{"formula": "Si(110) with adsorbed H covering the rest of the surface", "case": "gain peak (mostly the Si-H stretch of SiH2 bonded to C and Ge) in the infrared difference spectrum (after less before, reacting groups only, field normal to the surface, 20 cm-1 line width) of the step SiH3CH3(g) → SiH2CH3* + H* (at two bonded surface atoms (bare Ge and bare Ge)), simulation cell of 1.3 nm²", "xc": "r2SCAN+rVV10", "remark": "not checked against measurements; the product may have lower forms", "ΔIIR gained per cell (equal-height single line) [km/mol]": 3.9}
{"formula": "SiO2 (amorphous, surface OH: 4.1 nm⁻²)", "case": "gain peak (mostly the scissor of CH2 bonded to C and Si) in the infrared difference spectrum (after less before, reacting groups only, field normal to the surface, 20 cm-1 line width) of the step O-H* + O-Si(nPr)Cl2* → (O)2Si(nPr)Cl* + HCl (earlier: Si(nPr)Cl3 binds at O-H and loses Cl as HCl), simulation cell of 1.5 nm²", "xc": "r2SCAN+rVV10", "remark": "not checked against measurements; one small patch, and a learned potential made the glass; the product may have lower forms", "ΔIIR gained per cell (equal-height single line) [km/mol]": 4.4}